When Ca2BiAlO6 in P21/c is calculated with r2SCAN, the VB1–VB2 splitting is 0.00 eV.

We ran r²SCAN+rVV10 on C7H3Cl2NO4 in P-1 and found that its VB1–VB2 splitting is 0.02 eV.

When Ac2N2S2Zr in I4/mmm, tetragonal is calculated with r2SCAN, the VB1–VB2 splitting is 0.00 eV.

We ran r²SCAN+rVV10 on InPS2Se2 in C2, monoclinic and found that its VB1–VB2 splitting is 0.59 eV.

We ran r²SCAN+rVV10 on C2H9N4NaO3S in P-1, triclinic and found that its VB1–VB2 splitting is 0.00 eV.

We ran r²SCAN+rVV10 on BrClFSm in R3m, rhombohedral and found that its VB1–VB2 splitting is 0.00 eV.

We ran r²SCAN+rVV10 on Cl6InNaPb in P-31c, trigonal and found that its VB1–VB2 splitting is 0.28 eV.

We ran r²SCAN+rVV10 on C5H5CdCl3N4 in P21/c, monoclinic and found that its VB1–VB2 splitting is 0.00 eV.

When CsCuLa2S3Se in Cmcm, orthorhombic is calculated with r²SCAN+rVV10, the VB1–VB2 splitting is 0.00 eV.

When Cs3Er2S6Tb in C2/m, monoclinic is calculated with r²SCAN+rVV10, the VB1–VB2 splitting is 0.00 eV.

We ran r²SCAN+rVV10 on Br8CeNa2Sr in P2/m, monoclinic and found that its VB1–VB2 splitting is 0.10 eV.

When AgTbTe2 in P-421m, tetragonal is calculated with r²SCAN+rVV10, the VB1–VB2 splitting is 0.13 eV.